Calculated properties

Crystal	Symmetry	Theory	Remark	Formation energy [eV/atom]
BaZrTe3	P63/mmc	DFT-PBE	doubtful: it includes the strain energy of another functional's geometry	-1.17
NaAu2N	P4/mmm, no. 123	DFT (LDA)	doubtful: it includes the strain energy of another functional's geometry	0.35
VMoN2	P-3m1	DFT-PBEsol	doubtful: it includes the strain energy of another functional's geometry	-0.92
Ca3Au3SbPAs	P-6	MACE-MPA-0 (machine-learned potential)	-	-0.76